crystal & symmetry & method & energy of mixing from LiCd2ScTe4 and LiMg2ScTe4 in the I-42m structure [meV/atom] \\
\hline
Sc$_{2}$CdMg$_{3}$Li$_{2}$Te$_{8}$ & C2 & GGA-PBEsol & 0.265 \\